Calculated properties

amorphous InGaZnO4 of low density (4.75 g/cm³), Ga atom (bonded to 4 O; 3.39 Å from the defect) at an O vacancy (charge +2; the missing O was bonded to 1 In and 2 Zn; nearest metals In at 2.3 Å, Zn at 2.5 Å, Zn at 2.8 Å, Ga at 3.2 Å and Ga at 3.4 Å) by DFT (r2SCAN) (remark: not checked against measurements; a learned potential made the glass; without the cell's charged background, about 0.2 eV higher per unit of positive charge; with the core hole its sign may differ) -> initial-state Ga 1s binding-energy shift (relative to its element's mean in the defect-free film) 0.69 eV, initial-state Ga 1s binding-energy shift (relative to the same atom without the defect) 0.91 eV